First-principles data

| Formula | System | Theory | Lowest Wiberg bond order from Ba to hydroxide | Highest Wiberg bond order from Ba to hydroxide | Lowest Wiberg bond order from Ba to water | Highest Wiberg bond order from Ba to water |
|---|---|---|---|---|---|---|
| [Ba(OH)2(H2O)5] dissolved in water | distorted capped trigonal prismatic, singlet | ωB97M-V/SMD//B3LYP-D4 with no outer waters | 0.04 | 0.06 | 0.03 | 0.04 |